First-principles data

Ti6NbMoC4 (space group R3m)
functional: GGA-PBEsol
formation energy: -0.62 eV/atom

GaNi2Ti (space group P4/mmm)
functional: GGA-PBEsol
phonon-limited resistivity at 300 K: 78.6 μΩ cm

Cd6STe5 (space group C2/m)
functional: MACE-MPA-0 (machine-learned potential)
volume: 27.7 Å³/atom

In2Zn2CdO6 (space group R3m), (11-20) biaxial strain, ε = +3%
functional: r²SCAN+D3(BJ)-ATM
volume: 13.7 Å³/atom

Al3RuTa2 (space group P63/mmc)
functional: HSE
remark: doubtful: it includes the strain energy of another functional's geometry
formation energy: -0.54 eV/atom

RhTaTi2 (space group P4/mmm)
functional: HSE
bulk modulus: 187 GPa

SnSrO3 (space group Imma), [001]–[100] shear strain: +6.75%
functional: GGA-PBEsol
remark: without LO-TO splitting
highest zone-center phonon frequency: 735 cm-1

Sc3As2S (space group Immm), at 15 GPa
functional: r²SCAN+D3(BJ)
density of states within about 0.2 eV of the Fermi level: 0.247 states/eV per atom

NbHf2C3 (space group P-3m1), under uniaxial strain of +0.8% in the [0001] direction
functional: r²SCAN
calculated band gap: 0.00 eV

Zn5Hg3S5Se3 (space group P3m1), (0001) biaxial strain, ε = +2.4%
functional: GGA-PBEsol
lowest optical phonon at the zone centre (negative if imaginary): 15.21 cm⁻¹

K2SbO3F (space group I4mm)
functional: GGA-PBEsol
elastic constant C13: 31.73 GPa
elastic constant C33: 94.88 GPa
elastic constant C44: 19.24 GPa
Poisson's ratio (Hill average): 0.270
longitudinal speed of sound in a polycrystal: 5.356 km/s
transverse speed of sound in a polycrystal: 3.009 km/s

Co3CaB (space group Pm-3m)
functional: r²SCAN+SOC
remark: doubtful: the run may have ended in a false, metastable or unconverged electronic or spin state
density of states within about 0.2 eV of the Fermi level: 1.552 states/eV per atom
largest spin moment on one atom: 1.389 μB
largest orbital moment on one atom, in size: 0.186 μB

InAgNiMg (space group F-43m)
functional: HSE
bulk modulus: 94 GPa

Zn3VNb2Ti6 (space group Cmmm)
functional: r²SCAN+SOC
volume: 16.0 Å³/atom

AlTa3C2 MAX phase, under 16 GPa
functional: HSE
calculated band gap: 0.00 eV

YAlF6 (space group Fm-3m), +3% biaxial strain in the (001) plane, other dimensions held
functional: BLYP
lowest optical phonon at the zone centre (negative if imaginary): 78.27 cm⁻¹
mean electronic relative permittivity: 1.920
long-wavelength refractive index (mean over directions): 1.386
birefringence (extraordinary less ordinary index): -0.005